Simulation summary

Within optPBE-vdW, Te substituting for At in GeBrAt in P3m1 (1 in 9) (remark: doubtful: it includes the strain energy of another functional's geometry) is found to have a ΔE_sub of 1.33 eV.